dried amorphous SiO2, with strained, exposed Si and 1.4 free OH per nm², Si atom (in C3H7Cl2Si; bonded to C and 2 Cl, and to O of the surface) of reacted Si(nPr)Cl3 (split into C3H7Cl2Si (on O) and Cl (on Si)), coverage 0.69 per nm² / PBEsol ΔSCF on r2SCAN+rVV10 geometries (remark: not checked against measurements; one small patch, and a learned potential made the glass; the surface is metastable, as it has a lower form; other products may be lower) / core-level Si 2p3/2 binding-energy shift (relative to Si bonded to C and 3 Cl in gaseous Si(nPr)Cl3) -0.59 eV